Simulation summary

Crystal	Space group	System	Method	Remark	Result
zirconium	P6_3/mmc	I1 stacking fault on (0001), ε⊥ = −3% (tension positive), energies as enthalpies at the resulting constant normal stress	r2SCAN	not checked against measurements	planar fault energy 191 mJ/m²
Cu3Pt	Pm-3m	antiphase boundary on (111), with a shift of 1/2[1-10]	LDA on r2SCAN geometries	the same calculation in r2SCAN missed its lab check	planar fault energy 59.6 mJ/m²
gallium(III) arsenide	P6_3mc	Holt-type inversion domain boundary on (10-10)	r2SCAN	not checked against measurements	planar fault energy 454 mJ/m²
Ru	P63/mmc	I2 stacking fault on (0001), under 3% tensile strain along the plane's normal, counting the work against that constant stress	r2SCAN	not checked against measurements	planar fault energy 508 mJ/m²
magnesium metal	P6_3/mmc	cubic stacking band of 4 layers on (0001), both boundaries taken together	PBEsol on r2SCAN geometries	not checked against measurements	planar fault energy 80.1 mJ/m²
tantalum metal	Im-3m	(112) CTB, translated along the interface relative to the ideal geometry	PBEsol on r2SCAN geometries	not checked against measurements	planar fault energy 271 mJ/m²
intrinsic fault in the (111) stacking of a random fcc Al0.833Zn0.167 alloy	-	no solute enrichment or depletion	RPBE on r2SCAN geometries	the same calculation in r2SCAN missed its lab check	specific fault energy 136 mJ/m²
aluminium nitride	P6_3mc	I1 stacking fault on (0001), 3% tensile strain normal to the plane, including the work done against the constant normal stress	PBEsol on r2SCAN geometries	not checked against measurements	planar fault energy 64.2 mJ/m²
intrinsic fault in the (111) stacking of a random fcc Ag0.917Zn0.083 alloy	-	no solute enrichment or depletion	r2SCAN	this method missed its lab check	specific fault energy 12.2 mJ/m²
gallium(III) phosphide	P6_3mc	I3 (T2) fault on the (0001) plane	HSE06 on r2SCAN geometries	not checked against measurements	planar fault energy -46.6 mJ/m²
MoSi2	I4/mmm	stacking fault on (110), with a shift of 1/4[1-11], under 2% compressive biaxial strain in the plane	PBEsol on r2SCAN geometries	the same calculation in r2SCAN missed its lab check	planar fault energy 367 mJ/m²
zinc(II) sulfide	F-43m	(111) CTB, rotation twin, stretched equally by 2% along both in-plane directions	r2SCAN	not checked against measurements	planar fault energy 7.8 mJ/m²